First-principles data

formula	space group	functional	electronic DOS in a window of about ±0.4 eV centered on the Fermi energy [states/eV per atom]
Ti8Fe3Ag	P4/mmm	LDA	1.036